Crystal, Space group, Case, Method, Result, observed
thallium tungstate (Tl2WO4), P-3m1, -, r2SCAN+rVV10, volumetric mass density 8.11 g/cm3; energy above the lowest-energy combination of other phases 13 meV per atom; cohesive energy per atom 5.25 eV/atom, Tl2WO4 (hexagonal): density 7.854 g/cm³
BaHAsO3, P21/m, -, DFT-r2SCAN, volumetric mass density 4.82 g/cm3; energy above the lowest-energy combination of other phases 57 meV per atom; cohesive energy per atom 4.59 eV/atom, -
SrAg2S2, P-3m1, -, DFT-r2SCAN, volumetric mass density 5.47 g/cm3; energy above the lowest-energy combination of other phases 2 meV per atom; cohesive energy per atom 3.75 eV/atom, -
BaPdSi, P213, -, DFT-r2SCAN, volumetric mass density 6.00 g/cm3; energy above the lowest-energy combination of other phases -111 meV per atom; cohesive energy per atom 4.41 eV/atom; DOS at the Fermi level 0.22 per eV per atom, -
SrTe2, P4/nmm, -, r2SCAN+rVV10, volumetric mass density 5.72 g/cm3; energy above the lowest-energy combination of other phases 145 meV per atom; cohesive energy per atom 3.53 eV/atom; DOS at the Fermi level 0.71 per eV per atom, -
ScInS2Cl2, P2/c, -, DFT-r2SCAN, volumetric mass density 3.29 g/cm3; energy above the lowest-energy combination of other phases 68 meV per atom; cohesive energy per atom 4.13 eV/atom, -
rock-salt tin monosulfide, -, -, vdW-DF3-opt2, volumetric mass density 5.10 g/cm3; energy above the lowest-energy combination of other phases 46 meV per atom; DOS at the Fermi level 0.01 per eV per atom, "SnS (herzenbergite, Pnma): density 5.197 g/cm³ (calculated from cell, X-ray)"
YBCl, Cmcm, -, r2SCAN+rVV10, volumetric mass density 3.80 g/cm3; energy above the lowest-energy combination of other phases 244 meV per atom; cohesive energy per atom 5.32 eV/atom; DOS at the Fermi level 0.34 per eV per atom, -
Pr4Sc3Rh5O18, P21, -, DFT-r2SCAN, volumetric mass density 7.02 g/cm3; energy above the lowest-energy combination of other phases 35 meV per atom, -
LaRuN2, P4/mmm, -, DFT-PBEsol, volumetric mass density 8.17 g/cm3; DOS at the Fermi level 0.49 per eV per atom, -
LiBa2SbTe, P-6m2, -, r2SCAN+rVV10, volumetric mass density 4.83 g/cm3; energy above the lowest-energy combination of other phases 36 meV per atom; cohesive energy per atom 3.77 eV/atom, -
monoclinic AlNbO4, C2/m, -, DFT-r2SCAN, volumetric mass density 4.33 g/cm3; energy above the lowest-energy combination of other phases -27 meV per atom; cohesive energy per atom 6.66 eV/atom, -
LiMg2Pt3Sb3, Imm2, -, DFT-r2SCAN, volumetric mass density 9.13 g/cm3; cohesive energy per atom 4.04 eV/atom; DOS at the Fermi level 0.41 per eV per atom, -
Bi2Sn2PoTe4, P-3m1, -, optB86b-vdW, volumetric mass density 7.46 g/cm3; energy above the lowest-energy combination of other phases 23 meV per atom, -
Hf3Zr3RuBi2, P-62m, -, DFT-r2SCAN, volumetric mass density 11.03 g/cm3; energy above the lowest-energy combination of other phases 24 meV per atom; cohesive energy per atom 5.65 eV/atom; DOS at the Fermi level 0.91 per eV per atom, -
K3OBr, P63/mmc, -, vdW-DF-cx, volumetric mass density 2.42 g/cm3; energy above the lowest-energy combination of other phases 45 meV per atom, -
BaPdCuSb2, I-4m2, -, r2SCAN+rVV10, volumetric mass density 7.58 g/cm3; energy above the lowest-energy combination of other phases 37 meV per atom; cohesive energy per atom 3.97 eV/atom; DOS at the Fermi level 0.29 per eV per atom, -
LiY2Ga3, P3m1, -, DFT-r2SCAN, volumetric mass density 5.31 g/cm3; energy above the lowest-energy combination of other phases 52 meV per atom; cohesive energy per atom 3.66 eV/atom; DOS at the Fermi level 0.20 per eV per atom, -
NaLu2AgO4, P-3m1, -, DFT-r2SCAN, volumetric mass density 7.91 g/cm3; energy above the lowest-energy combination of other phases 7 meV per atom; cohesive energy per atom 5.76 eV/atom, -
CsPt2Bi2, P63/mmc, -, DFT-r2SCAN, volumetric mass density 10.44 g/cm3; energy above the lowest-energy combination of other phases 80 meV per atom; cohesive energy per atom 3.64 eV/atom; DOS at the Fermi level 0.44 per eV per atom, -
CaSnO3, R3c, -, DFT-r2SCAN, volumetric mass density 5.43 g/cm3; energy above the lowest-energy combination of other phases 27 meV per atom; cohesive energy per atom 5.25 eV/atom, "CaSnO3 (perovskite type, Pnma): density 5.572 g/cm³ (X-ray cell volume)"
Lu2CuSi3, Imm2, -, DFT-r2SCAN, volumetric mass density 7.84 g/cm3; energy above the lowest-energy combination of other phases 25 meV per atom; cohesive energy per atom 5.10 eV/atom; DOS at the Fermi level 0.26 per eV per atom, -
alpha-aluminum arsenate, -, -, DFT-r2SCAN, volumetric mass density 3.34 g/cm3; energy above the lowest-energy combination of other phases -91 meV per atom; cohesive energy per atom 5.15 eV/atom, density 3.32 g/cm³ (alarsite)
chromium sulfide bromide (CrSBr), Pmmn, -, r2SCAN+rVV10, volumetric mass density 4.09 g/cm3; energy above the lowest-energy combination of other phases -3 meV per atom; cohesive energy per atom 3.84 eV/atom, "density 4.099 g/cm³ (single crystal, 294 K, X-ray density, single-crystal X-ray diffraction)"
Mg2HfTl, P4/mmm, -, DFT-r2SCAN, volumetric mass density 8.46 g/cm3; energy above the lowest-energy combination of other phases 28 meV per atom; cohesive energy per atom 2.99 eV/atom; DOS at the Fermi level 0.41 per eV per atom, -
Th3IrZn3Ga2, P-62m, -, DFT-r2SCAN, volumetric mass density 10.57 g/cm3; energy above the lowest-energy combination of other phases 59 meV per atom; cohesive energy per atom 4.49 eV/atom; DOS at the Fermi level 0.45 per eV per atom, -
Sn4Sb5Te3, P3m1, treated as non-magnetic, r2SCAN+rVV10, volumetric mass density 6.52 g/cm3; cohesive energy per atom 3.06 eV/atom; DOS at the Fermi level 0.277 per eV per atom, -
LiYS2, R-3m, -, DFT-r2SCAN, volumetric mass density 3.25 g/cm3; energy above the lowest-energy combination of other phases -46 meV per atom; cohesive energy per atom 5.02 eV/atom, -
Li3Ru2CuSi2, P-4m2, -, DFT-PBEsol, volumetric mass density 5.83 g/cm3; DOS at the Fermi level 0.25 per eV per atom, -
CaHg5TlF, P4/nmm, -, r2SCAN+rVV10, volumetric mass density 11.46 g/cm3; energy above the lowest-energy combination of other phases 27 meV per atom; cohesive energy per atom 2.06 eV/atom; DOS at the Fermi level 0.33 per eV per atom, -
Pt2ScTe6, P-3m1, -, rev-vdW-DF2, volumetric mass density 8.36 g/cm3; energy above the lowest-energy combination of other phases -2 meV per atom; DOS at the Fermi level 0.24 per eV per atom, -
SnICl, Pnma, -, rev-vdW-DF2, volumetric mass density 4.97 g/cm3; energy above the lowest-energy combination of other phases -7 meV per atom, -